r2SCAN+D3(BJ) predicts that LiYI4 in P2/m has a volume of 37.0 Å³/atom. optPBE-vdW gives a neutral Si-on-C antisite in SnSi6C in P1 (32-atom cell, from the pure elements) a defect formation energy of -0.81 eV. mBEEF gives Mg2PdAl(0001) in P63/mmc (17.2 Å film) a density of states within about 0.2 eV of the Fermi level of 0.302 states/eV per atom. r2SCAN-L predicts that MoCr2 in Fd-3m has a density of states within about 0.4 eV of the Fermi level of 1.335 states/eV per atom.